formula & space group & system & functional & remark & result \\
\hline
Li₂Rh₂ZnAl₂Si & P4̄m2, #115 & (101) surface & DFT (r2SCAN) & on the ZnAl side of (101), next to Al and Rh & r²SCAN barrier height Eb for dissociative chemisorption of gaseous H₂ 0.38 eV; r2SCAN TS energy for H₂ dissociation relative to the gas-phase molecule and clean surface 0.38 eV; E_ads(dissociated H₂, adjacent fragments, r2SCAN) -0.37 eV \\
anti-CdI2-type disilver monofluoride & - & (011̄1) surface & DFT (r2SCAN) & on (01−11), nearest to Ag and F & r²SCAN barrier height Eb for dissociative chemisorption of gaseous H₂ 0.47 eV; r2SCAN TS energy for H₂ dissociation relative to the gas-phase molecule and clean surface 0.47 eV \\
Tm₃Pd₃Ga₈ & Immm, #71 & (001) surface & DFT (r2SCAN) & on (001), nearest to Ga and Tm & r²SCAN barrier height Eb for dissociative chemisorption of gaseous H₂ 0.08 eV; activation barrier Ea for H₂(ads) dissociation calculated with the r2SCAN functional 0.30 eV; r2SCAN TS energy for H₂ dissociation relative to the gas-phase molecule and clean surface 0.08 eV \\
InSi23 & Pm-3n & (111) surface & DFT (r2SCAN) & on the Si side of (111), nearest to Si & r²SCAN barrier height Eb for dissociative chemisorption of gaseous H₂ 0 eV; r2SCAN TS energy for H₂ dissociation relative to the gas-phase molecule and clean surface 0.00 eV \\
TiSnO4 & P2/c & (11-1) surface & DFT (r2SCAN) & on (11−1), with the saddle 0.08 eV below the gas & r²SCAN barrier height Eb for dissociative chemisorption of gaseous H₂ 0 eV \\
NiCu4Zn & C2 & (001) surface & DFT (r2SCAN) & on (001), with the saddle 0.31 eV below the gas & r²SCAN barrier height Eb for dissociative chemisorption of gaseous H₂ 0 eV \\
LiNiBi & Pnma, #62 & (101) surface & DFT (r2SCAN) & on (101), nearest to Ni & r²SCAN barrier height Eb for dissociative chemisorption of gaseous H₂ 0.08 eV \\
Co₄Ga₃Sn & Im3̄m, #229 & (110) surface & DFT (r2SCAN) & on the CoGa side of (110), with the saddle 0.32 eV below the gas & r²SCAN barrier height Eb for dissociative chemisorption of gaseous H₂ 0 eV \\